Simulation summary

Crystal, Symmetry, System, Theory, Result
VRuAg2, P4/nmm, "(100) surface, 8.8 Å film", DFT (r2SCAN), mean NN distance 2.586 Å; film thickness (nucleus to nucleus) 7.647 Å; minimum interatomic distance 2.266 Å
ZrRh3Zn2, P-3m1, "neutral Zn-on-Zr antisite, 36-atom cell, from the pure elements", PET-OMat-S (machine-learned potential), formation energy 1.43 eV
TiRuRhZn(110) surface, "F-43m, #216", 4.3 Å thin film, DFT (r2SCAN), density of states N(E) averaged over approximately EF ± 0.2 eV 0.876 states/eV per atom
Sc2PdPt8Bi, "Cm, #8", close dopant pair, hybrid DFT (HSE06), density of states N(E) averaged over approximately EF ± 0.4 eV 0.399 states/eV per atom
In8Te3Se2S3, Cm, "neutral Te vacancy (site 1 of 3), 48-atom cell", HSE12s, density of states N(E) averaged over approximately EF ± 0.4 eV 0.257 states/eV per atom
ordered Cd0.6Zn0.4S(100) surface, "Imm2, #44", 5.9 Å thin film, DFT (PBEsol), electron affinity 3.97 eV
MgY2Se3, -, "slab model of the (001) surface, ~9 Å thick, indexed on the ordered crystal's axes, outermost Y replaced by Lu", SG4, computed band gap 0.00 eV
V3PO7, -, "slab model of the (11-20) surface, ~8 Å thick, indexed on the ordered crystal's axes, outermost V replaced by Mn", hybrid DFT (HSE06), largest single-site spin moment (m_max) 4.230 Bohr magnetons